| Crystal | Case | Theory | Remark | Result |
|---|---|---|---|---|
| isolated slab with 6 metal-atom layers built from bulk ferroelectric Pca21 Hf0.5Zr0.5O2 in the (001) orientation | after uptake of 2 HCl on each of the two surfaces of a 26 Å² cell, polar axis [001], Hf and Zr occupying alternate planes, face polarity assigned from the original cut | r2SCAN on r2SCAN+rVV10 geometries | not checked against measurements | energy of the parent bulk crystal relative to the bulk monoclinic (P21/c) phase 55.3 meV per cation |
| Br/graphene (single atom, free-standing sheet, C₆-ring vacancy with its 6 edge atoms replaced by N) | - | RPBE-D3(0) on r2SCAN+rVV10 geometries | r2SCAN+rVV10 missed the one such barrier measured; may not be converged; the atom probably desorbs more easily than it passes; partly strain, at r2SCAN+rVV10's lattice constant | sheet-crossing barrier E_b referenced to the landing site 0.73 eV |
| free pair of neutral chromium and indium atoms | lowest potential curve found, separated-atom asymptote set to zero | scalar-relativistic LDA | not checked against measurements | potential energy of interaction with the atoms 1.2 Å apart 65.49 eV; potential energy of interaction with the atoms 1.3 Å apart 43.01 eV; potential energy of interaction with the atoms 1.4 Å apart 27.98 eV; potential energy of interaction with the atoms 1.5 Å apart 18.18 eV; potential energy of interaction with the atoms 1.6 Å apart 11.78 eV; potential energy of interaction with the atoms 1.8 Å apart 4.464 eV |
| hydroxylated monoclinic ZrO2(-111), with 4.5 bridging OH per nm² | reaction Ru(EtCp)2 → Ru(EtCp)* + EtCp* (Ru(EtCp)2 = bis(ethylcyclopentadienyl)ruthenium), 1.33 nm² cell | rev-vdW-DF2//r2SCAN+rVV10 | not checked against measurements | reaction energy to the adsorbed products, relative to the separated reactants 1.16 eV |
| a-Si3N4 with 4.3 NH2/nm² and 4.3 NH/nm² | reaction N-H* + MoCl5 → N-MoCl4* + HCl at a full inhibitor layer of 2,2,6,6-tetramethyl-3,5-heptanedione (enol) (bound by Hthd + NH2* → C11H19O2* + NH3; 1.7 per nm²), less one molecule per cell,, A = 1.16 nm², P = 10 Pa | transition-state theory on optB88-vdW//r2SCAN+rVV10 | not checked against measurements; its edge-sharing tetrahedra may be unusually reactive; one patch of a glass that a learned potential made; the reference layer relaxed to a lower form; the slab has a lower form; with estimated vibrations | Arrhenius activation energy of the gaseous product's desorption step, 400 °C 0.85 eV; log10(k_des/s⁻¹) of the gaseous product at 400 °C 9.7 |
| gaseous Si(NH2)(OMe)2⁺ | singlet, cation of: amidodimethoxosilicon | ωB97X-D3(BJ) | - | Si Hirshfeld charge 0.80 e; Hirshfeld charge on the NH2 ligand 0.10 e; Hirshfeld fragment charge of each methoxido ligand 0.05 e |
| the second transition state in the aqueous cleavage of the Si-O bond of Si(OH)3-OH by HF2⁻ with NH4⁺ | 3 further explicit waters, etchant at 1 mol/L, its parts already together, associative path; at this point: H transfer | B3LYP-D4/C-PCM | - | d(Si–O) for the bond to the leaving group 1.790 Å; imag. freq. (abs. value) 434 cm^-1 |
| Sc-substituted m-phase ZrO2 (P21/c) with a Sc cation fraction of 6.25% and a compensating O-vacancy fraction of 1.56% | -1% biaxial strain relative to the polar phase's (001) plane, lowest-energy orientation for this phase, one Zr30Sc2O63 SQS cell | r2SCAN+rVV10 | not checked against measurements | average clamped static dielectric constant 18.8; clamped out-of-plane static dielectric constant with the long axis normal to the film and the 2-fold axis in-plane 16.1; average high-frequency dielectric constant ε_∞ 4.86; smallest eigenvalue of the static ε_r tensor at zero strain change 15.9; intermediate principal static dielectric constant at constant strain 20.0; maximum principal static dielectric constant, strain-clamped 20.6 |
| bilayer of α-In2Se3-type In2S3 (fourfold side down) in AbBcA BcCaB stacking | stacking listed bottom to top, anions in uppercase | HSE06 on r2SCAN+rVV10 geometries | not checked against measurements; a layer's own planes slip at some shifts, so it may keep its form only by symmetry | calculated band gap 0.42 eV |
| Ta- and N-doped o-ZrO2 (Pca2₁), Ta on 3.12% of cation sites and N on 1.56% of anion sites | zero stress, single Zr31TaO63N SQS, homogeneous polarization switching via the tetragonal phase | LDA | not checked against measurements | polarisation switching barrier 40.0 meV per formula unit; end-point energy difference of the switching path (final minus initial) at fixed dopant arrangement 0.1 meV per formula unit; P_sp (half the switching charge along c) 56.4 μC/cm² |
| gaseous HfF4 | name: hafnium tetrafluoride | binary-encounter-Bethe (BEB) theory on Hartree-Fock orbitals with an ωB97M-V threshold | not checked against measurements; its ionization threshold is unsure; Hartree-Fock's electronic state may differ from DFT's | electron-impact ionization rate constant (Maxwellian EEDF, T_e = 2 eV) 1.1e-17 m³/s; electron-impact ionization rate constant (Maxwellian EEDF, T_e = 3 eV) 2.3e-16 m³/s; electron-impact ionization rate constant (Maxwellian EEDF, T_e = 5 eV) 3e-15 m³/s; electron-impact ionization rate constant (Maxwellian EEDF, T_e = 10 eV) 2.6e-14 m³/s |
| low-density a-InGaZnO4 model with ρ = 5.24 g·cm⁻³ | In atom (neighbours O at 2.08, 2.08, 2.15, 2.21 and 2.31 Å; nearest metal In at 3.00 Å), quenched structure 6, no defects | r2SCAN ΔSCF | not checked against measurements; a learned potential made the glass | In 3d core-level shift (CLS) from the mean In binding energy in the pristine film 0.11 eV |
| SnCl4 + SiH2Cl2 → Sn(SiHCl2)Cl3 + HCl (silylation, gas phase) | - | r2SCAN-D4//ωB97X-D3(BJ) | not checked against measurements | ΔH_rxn at 298 K 45.6 kJ mol⁻¹ |
| H-terminated Ge(100)-(2×1), one H per surface dimer atom | reaction Ge-H* + SiH4 → Ge-SiH3* + H2, lateral cell area: 1.28 nm² | ωB97M-V//r2SCAN+rVV10 | not checked against measurements; other bonds change too | reaction energy to the adsorbed products, relative to the separated reactants -0.28 eV; E(separated products) − E(separated reactants) -0.23 eV; by-product desorption energy 0.04 eV |
| amorphous Al2O3 with 7.2 OH groups/nm² | N atom (bonded to 2 C and Mo) of intact adsorbed Mo(NMe2)4, areal coverage of 0.90 per square nanometer | PBEsol ΔSCF on r2SCAN+rVV10 geometries | not checked against measurements; one small patch, and a learned potential made the glass; the surface is metastable, as it has a lower form; at best metastable, as a reacted form is lower | core-level N 1s binding-energy shift (relative to N bonded to 2 C and Mo in gaseous Mo(NMe2)4) 0.88 eV |
| dissociation of gaseous B(AsH3) into B and AsH3 | - | PBE0-D3(BJ)//ωB97X-D3(BJ) | not checked against measurements | bond cleavage energy at 0 K 0.47 eV |